Calculated properties

formula, symmetry, functional, result
Cs3PuF7, Cm, r2SCAN+U, volume per atom 23.6 Å³ per atom
Hf3Mo2Zn, No. 65, r2SCAN, real permittivity ε′ at 633 nm 0.00; imaginary dielectric function ε_2(633 nm) 17